TiNi6Be2Ga3 [P4mm, no. 99]
functional: r2SCAN
remark: the magnetic order is undecided
largest local moment: 0.35 μB
J_s: 0.18 T
unsigned degree of spin polarisation at E_F: 10 %
ferromagnetic stabilization energy relative to the lowest competing magnetic order: 1 meV per magnetic atom

Cu2Zn3O5 [I-4m2, no. 119]
functional: r²SCAN+U
largest local moment: 0.66 μB
J_s: 0.00 T
ferromagnetic stabilization energy relative to the lowest competing magnetic order: -11 meV per magnetic atom

MnPd2F6 [C2/m]
functional: r²SCANh
computed VBM–CBM gap: 2.16 eV

BeW6O12 [R3, no. 146]
functional: HSE06
computed VBM–CBM gap: 2.80 eV